BiSbSe3 [R3m], +1% biaxial strain in the (0001) plane by PET-OMAD-S+D3(BJ) (machine-learned potential) -> lowest optical phonon at the zone centre (negative if imaginary) 51.84 cm⁻¹